Be4ThN4 (space group I422) | r²SCAN | magnetization M 0.00 Bohr magnetons per atom